Computed values

| Crystal | Symmetry | Case | Method | Remark | Result |
|---|---|---|---|---|---|
| boron monophosphide (BP) | F-43m | mode I cleavage on (100), complementary P- and B-terminated surfaces, initial interplanar distance 1.13 Å at the cleavage plane | PBEsol on rescaled r2SCAN geometries | not checked against measurements; may depend on the slab's thickness | relaxed W_sep (1×1 cell, total for the two surfaces) 7.09 J m⁻²; unrelaxed work of separation (both surfaces combined) 8.01 J m⁻² |
| copper (Cu) | Fm-3m | (100) cleavage with Si replacing Cu atoms at the fracture plane, silicon sheet concentration 3.92/nm², equivalent to 1 in every 4 primitive planar cells, neutral supercell, split at an interlayer distance of 1.79 Å | r2SCAN+rVV10 on r2SCAN geometries | not checked against measurements | relaxed W_sep (total for the two surfaces) 3.86 J m⁻² |